Calculated properties

| compound | symmetry | theory | remark | heat of formation [eV atom⁻¹] | expt. |
|---|---|---|---|---|---|
| AuAlB4 | P6/mmm | MS2 | - | 0.22 | - |
| NbRb2Br2I4 | I4/mmm | vdW-DF3-opt2 | - | -1.37 | - |
| ZnIr2Ge | Fm-3m | rSCAN | doubtful: it includes the strain energy of another functional's geometry | -0.20 | - |
| AsSb2Te4 | R-3m | HSE06 | doubtful: it includes the strain energy of another functional's geometry | 0.02 | - |
| Rh4NiSi2 | R-3m | r²SCAN | - | -0.62 | - |
| PtFe7 | I4/mmm | RPA@PBEsol | doubtful: it includes the strain energy of another functional's geometry | -0.12 | - |
| CoPdNi4 | Pm | HSE06 | doubtful: it includes the strain energy of another functional's geometry | -0.16 | - |
| Ge3Sn4 | P-3m1 | AM05 | doubtful: it includes the strain energy of another functional's geometry | 0.14 | - |
| SnInCuS4 | Imma | r²SCAN | - | -0.60 | - |
| Ga3NbTi4 | I4/mmm | r²SCAN | - | -0.46 | - |
| Pd2Pt7 | P-31m | PBEsol | - | -0.02 | - |
| MgCdB4 | Cm | r²SCAN | - | 0.17 | - |
| Ir6MoTa | P-6m2 | PBEsol | - | -0.52 | - |
| Pb2STe | Cm | PBEsol | - | -0.43 | - |
| HgKBr3 | Pm-3m | LDA | - | -1.23 | HgKBr3 (phase not stated): formation enthalpy -550.2 kJ/mol |
| Ti3NP | I4/mcm | PBEsol | - | -1.28 | - |
| Ni3Co4 | I4/mmm | r²SCAN | - | -0.01 | - |
| FeCuO2 | C2/m | PBEsol | - | -0.94 | FeCuO2 (R-3m): formation enthalpy -122.5 kcal/mol, or -1.328 eV/atom (298 K) |
| Bi6O8Se | R-3 | PBEsol | - | -1.16 | - |
| VZr6Sb2 | P-62m | PBEsol | - | -0.48 | - |
| Ge5SSe3Te | I4mm | r²SCAN | - | -0.10 | - |
| VTiO4 | I-4m2 | LDA | doubtful: it includes the strain energy of another functional's geometry | -3.22 | - |
| Zr3Pd4As4 | I-42m | r²SCAN | - | -0.83 | - |
| Al3S2 | R-3m | HSE06 | - | -0.39 | - |